DFT results

formula	case	theory	remark	core-level Ga 2p binding-energy shift (relative to its element's mean in the defect-free film) [eV]
a-InGaO (In:Ga = 1:5)	Ga atom (neighbours O at 1.81, 1.82, 1.86 and 1.92 Å; nearest metal Ga at 2.76 Å; 2.17 Å from the defect) at an O vacancy (charge +2; the missing O was bonded to 1 In and 2 Ga; nearest metals Ga at 2.2 Å, In at 2.3 Å, Ga at 2.7 Å, Ga at 2.9 Å and Ga at 3.3 Å)	LAK ΔSCF on r2SCAN geometries	not checked against measurements; a learned potential made the glass; without the cell's charged background, about 0.2 eV higher per unit of positive charge	0.55